Compound; Space group; Theory; Result
ScCdSn; Cmmm; r²SCAN; "per-atom electron population of the occupied Sc(3d) states 2.1; scandium 3d band centre (filled states only, Fermi level at zero) -1.68 eV; per-atom electron population of the occupied Cd(4d) states 10; cadmium 4d band centre (filled states only, Fermi level at zero) -9.37 eV; per-atom electron population of the occupied Sn(5s) states 1.5; tin 5s band centre (filled states only, Fermi level at zero) -7.64 eV"
Ag2RbAsSe4; I222, no. 23; r2SCAN+rVV10; "per-atom electron population of the occupied Rb(4p) states 6.0; occupied Rb 4p band center relative to the valence band maximum -11.17 eV; per-atom electron population of the occupied Ag(4d) states 9.8; occupied Ag 4d band center relative to the valence band maximum -4.18 eV; per-atom electron population of the occupied As(4s) states 1.5; occupied As 4s band center relative to the valence band maximum -13.43 eV"
InZnRhLa2; P21/m, no. 11; r²SCAN; "per-atom electron population of the occupied La(5d) states 2.2; lanthanum 5d band centre (filled states only, Fermi level at zero) -2.01 eV; per-atom electron population of the occupied La(4f) states 0.2; lanthanum 4f band centre (filled states only, Fermi level at zero) -1.66 eV; per-atom electron population of the occupied Rh(4d) states 8.4; rhodium 4d band centre (filled states only, Fermi level at zero) -2.45 eV"
ZnCu3Y2Ge4; P-4m2, no. 115; r²SCAN; "per-atom electron population of the occupied Ge(4s) states 1.5; germanium 4s band centre (filled states only, Fermi level at zero) -9.12 eV; per-atom electron population of the occupied Ge(4p) states 3.3; germanium 4p band centre (filled states only, Fermi level at zero) -3.56 eV"
Sn3Zr5N; P63/mcm, no. 193; r²SCAN; "per-atom electron population of the occupied N(2p) states 4.1; nitrogen 2p band centre (filled states only, Fermi level at zero) -4.56 eV"
Ac2Cu2O5; C2/m; r2SCAN+U; "per-atom electron population of the occupied Cu(3d) states 9.3; occupied Cu 3d band center relative to the valence band maximum -3.71 eV; per-atom electron population of the occupied Ac(6d) states 1.1; occupied Ac 6d band center relative to the valence band maximum -2.56 eV; per-atom electron population of the occupied Ac(5f) states 0.4; occupied Ac 5f band center relative to the valence band maximum -2.04 eV"
TiVCAs; P-3m1; r²SCAN; "per-atom electron population of the occupied Ti(3d) states 2.9; titanium 3d band centre (filled states only, Fermi level at zero) -2.87 eV; per-atom electron population of the occupied V(3d) states 3.9; vanadium 3d band centre (filled states only, Fermi level at zero) -2.84 eV; per-atom electron population of the occupied C(2p) states 3.4; carbon 2p band centre (filled states only, Fermi level at zero) -4.01 eV"
C27H34N6RuSi3; R3, no. 146; r2SCAN+rVV10; "per-atom electron population of the occupied N(2p) states 3.6; occupied N 2p band center relative to the valence band maximum -5.51 eV; per-atom electron population of the occupied H(1s) states 0.6; occupied H 1s band center relative to the valence band maximum -5.57 eV; per-atom electron population of the occupied Ru(4d) states 7.4; occupied Ru 4d band center relative to the valence band maximum -1.06 eV"
In5La4Ge2; P2/m, no. 10; r²SCAN; "per-atom electron population of the occupied In(5p) states 2.0; indium 5p band centre (filled states only, Fermi level at zero) -2.00 eV; per-atom electron population of the occupied Ge(4s) states 1.3; germanium 4s band centre (filled states only, Fermi level at zero) -8.61 eV; per-atom electron population of the occupied Ge(4p) states 2.8; germanium 4p band centre (filled states only, Fermi level at zero) -2.64 eV"
CoYGe3; I4mm, no. 107; r²SCAN; "per-atom electron population of the occupied Y(4d) states 2.1; yttrium 4d band centre (filled states only, Fermi level at zero) -3.32 eV; per-atom electron population of the occupied Co(3d) states 8.0; cobalt 3d band centre (filled states only, Fermi level at zero) -2.12 eV; per-atom electron population of the occupied Ge(4s) states 1.4; germanium 4s band centre (filled states only, Fermi level at zero) -8.88 eV"
PtB (platinum monoboride); P-3m1, no. 164; r²SCAN; "per-atom electron population of the occupied Pt(5d) states 8.7; platinum 5d band centre (filled states only, Fermi level at zero) -4.56 eV; per-atom electron population of the occupied B(2p) states 2.4; boron 2p band centre (filled states only, Fermi level at zero) -5.99 eV"
Y2Pd3AlGe4; P-4m2; r²SCAN; "per-atom electron population of the occupied Y(4d) states 2.0; yttrium 4d band centre (filled states only, Fermi level at zero) -2.73 eV; per-atom electron population of the occupied Pd(4d) states 9.3; palladium 4d band centre (filled states only, Fermi level at zero) -3.92 eV; per-atom electron population of the occupied Al(3p) states 2.1; aluminum 3p band centre (filled states only, Fermi level at zero) -4.65 eV"
ZnAuLa2; Pmma, no. 51; r²SCAN; "per-atom electron population of the occupied Zn(3d) states 9.9; zinc 3d band centre (filled states only, Fermi level at zero) -7.17 eV"
C8H20N4P2S2; P21/c, no. 14; r2SCAN+rVV10; "per-atom electron population of the occupied N(2p) states 3.5; occupied N 2p band center relative to the valence band maximum -5.16 eV; per-atom electron population of the occupied S(3p) states 4.7; occupied S 3p band center relative to the valence band maximum -1.47 eV"
PuK2RbI8; P-1, no. 2; r2SCAN+U; "per-atom electron population of the occupied Rb(4p) states 6.0; rubidium 4p band centre (filled states only, Fermi level at zero) -10.76 eV; per-atom electron population of the occupied K(3p) states 6.0; potassium 3p band centre (filled states only, Fermi level at zero) -13.47 eV; per-atom electron population of the occupied Pu(6d) states 2.3; per-atom electron population of the occupied Pu(5f) states 5.3"
GaPO3Se; P1, no. 1; r²SCAN; "per-atom electron population of the occupied Ga(4s) states 0.7; occupied Ga 4s band center relative to the valence band maximum -7.39 eV; per-atom electron population of the occupied Ga(4p) states 0.9; occupied Ga 4p band center relative to the valence band maximum -4.86 eV; per-atom electron population of the occupied P(3p) states 1.2; occupied P 3p band center relative to the valence band maximum -5.88 eV"
GaPt2Ba; R-3m, no. 166; r²SCAN; "per-atom electron population of the occupied Ba(5p) states 6.0; barium 5p band centre (filled states only, Fermi level at zero) -13.53 eV; per-atom electron population of the occupied Pt(5d) states 9.2; platinum 5d band centre (filled states only, Fermi level at zero) -3.07 eV; per-atom electron population of the occupied Ga(4s) states 1.3; gallium 4s band centre (filled states only, Fermi level at zero) -6.92 eV"
PtZr6C4; Cmcm, no. 63; r²SCAN; "per-atom electron population of the occupied Zr(4d) states 2.8; per-atom electron population of the occupied Pt(5d) states 8.8; platinum 5d band centre (filled states only, Fermi level at zero) -4.02 eV; per-atom electron population of the occupied C(2p) states 3.3; carbon 2p band centre (filled states only, Fermi level at zero) -2.78 eV"
C28H26CuN4O10; P-1, no. 2; r2SCAN+rVV10; "per-atom electron population of the occupied N(2p) states 3.7; occupied N 2p band center relative to the valence band maximum -5.42 eV; per-atom electron population of the occupied H(1s) states 0.6; occupied H 1s band center relative to the valence band maximum -6.63 eV; per-atom electron population of the occupied Cu(3d) states 9.3; occupied Cu 3d band center relative to the valence band maximum -1.95 eV"
Pd2YGe2; P4/nmm, no. 129; r²SCAN; "per-atom electron population of the occupied Y(4d) states 2.0; yttrium 4d band centre (filled states only, Fermi level at zero) -2.45 eV; per-atom electron population of the occupied Pd(4d) states 9.2; palladium 4d band centre (filled states only, Fermi level at zero) -3.84 eV; per-atom electron population of the occupied Ge(4s) states 1.4; germanium 4s band centre (filled states only, Fermi level at zero) -9.09 eV"
KInBr4 (potassium tetrabromoindate); Pnna, no. 52; r2SCAN+rVV10; "per-atom electron population of the occupied K(3p) states 6.0; occupied K 3p band center relative to the valence band maximum -11.66 eV; per-atom electron population of the occupied In(5s) states 0.9; occupied In 5s band center relative to the valence band maximum -5.46 eV; per-atom electron population of the occupied In(5p) states 1.4; per-atom electron population of the occupied Br(4p) states 5.4"
RbSi (rubidium silicide); I41/acd, no. 142; r²SCAN; "per-atom electron population of the occupied Rb(4p) states 6.0; occupied Rb 4p band center relative to the valence band maximum -12.19 eV; per-atom electron population of the occupied Si(3p) states 3.1; occupied Si 3p band center relative to the valence band maximum -1.60 eV"
Bi2Pd4Zr3Sb2; I-42m, no. 121; r²SCAN; "per-atom electron population of the occupied Bi(6p) states 3.6; occupied Bi 6p band center relative to the valence band maximum -2.61 eV; per-atom electron population of the occupied Sb(5s) states 1.6; occupied Sb 5s band center relative to the valence band maximum -9.92 eV; per-atom electron population of the occupied Sb(5p) states 3.6; occupied Sb 5p band center relative to the valence band maximum -3.22 eV"
Ag2Rh2Mg3; Cmmm, no. 65; r²SCAN; "per-atom electron population of the occupied Rh(4d) states 8.9; rhodium 4d band centre (filled states only, Fermi level at zero) -1.87 eV; per-atom electron population of the occupied Ag(4d) states 9.9; silver 4d band centre (filled states only, Fermi level at zero) -4.94 eV"